Computed values

Q: What does SevenNet-0 (machine-learned potential) give for NbIr2 (Cmcm) (remark: doubtful: it relaxed to a cell whose proportions differ from the given one's by over 8%)?
A: The polycrystalline shear modulus in the Voigt-Reuss-Hill approximation is 46.62 GPa, the modulus of elasticity (Hill average) is 132.6 GPa, the Poisson's ratio (Voigt–Reuss–Hill average) is 0.422, the aggregate compressional wave velocity V_P is 4.529 km/s, the S-wave velocity of the polycrystalline material is 1.662 km/s and the Debye temperature derived from elastic moduli is 224.6 K.

Task: estimate the EAM (force field) result for W5TaNi2 (P-4m2).
Answer: polycrystalline shear modulus in the Voigt-Reuss-Hill approximation 102.9 GPa, modulus of elasticity (Hill average) 268.7 GPa, elastic stiffness constant C11 452.5 GPa, elastic stiffness constant C12 112.2 GPa, elastic stiffness constant C13 118.0 GPa and elastic stiffness constant C33 469.7 GPa

Task: estimate the SevenNet-l3i5 (machine-learned potential) result for Ba2SrSn3O9 (Cmmm).
Answer: polycrystalline shear modulus in the Voigt-Reuss-Hill approximation 87.49 GPa, modulus of elasticity (Hill average) 217.2 GPa, Poisson's ratio (Voigt–Reuss–Hill average) 0.241, aggregate compressional wave velocity V_P 6.226 km/s, S-wave velocity of the polycrystalline material 3.635 km/s and Debye temperature derived from elastic moduli 493.1 K

Task: estimate the r2SCAN result for Ge3O4 (Pbam).
Answer: polycrystalline shear modulus in the Voigt-Reuss-Hill approximation 35.46 GPa, modulus of elasticity (Hill average) 92.41 GPa, Poisson's ratio (Voigt–Reuss–Hill average) 0.303, aggregate compressional wave velocity V_P 4.936 km/s and S-wave velocity of the polycrystalline material 2.624 km/s

Q: What does rev-vdW-DF2 give for AuPS2 (Pm)?
A: The polycrystalline shear modulus in the Voigt-Reuss-Hill approximation is 15.47 GPa, the modulus of elasticity (Hill average) is 39.50 GPa and the Poisson's ratio (Voigt–Reuss–Hill average) is 0.277.

Q: What does PET-OMAD-S (machine-learned potential) give for MgAg2SnSe4 (I-42m)?
A: The polycrystalline shear modulus in the Voigt-Reuss-Hill approximation is 14.09 GPa, the modulus of elasticity (Hill average) is 38.61 GPa, the elastic stiffness constant C11 is 59.14 GPa, the elastic stiffness constant C12 is 44.96 GPa, the elastic stiffness constant C13 is 43.90 GPa and the elastic stiffness constant C33 is 63.98 GPa.

Q: What does MACE-MPA-0 (machine-learned potential) give for RhCu3Al4 (P4/mmm)?
A: The polycrystalline shear modulus in the Voigt-Reuss-Hill approximation is 42.63 GPa, the modulus of elasticity (Hill average) is 115.8 GPa, the elastic stiffness constant C11 is 149.4 GPa, the elastic stiffness constant C12 is 125.5 GPa, the elastic stiffness constant C13 is 122.9 GPa and the elastic stiffness constant C33 is 186.5 GPa.

Q: What does PET-OMat-S (machine-learned potential) give for La3FeAl2O9 (Cmmm)?
A: The polycrystalline shear modulus in the Voigt-Reuss-Hill approximation is 114.0 GPa, the modulus of elasticity (Hill average) is 277.3 GPa, the Poisson's ratio (Voigt–Reuss–Hill average) is 0.216, the aggregate compressional wave velocity V_P is 6.893 km/s, the S-wave velocity of the polycrystalline material is 4.146 km/s and the Debye temperature derived from elastic moduli is 610.2 K.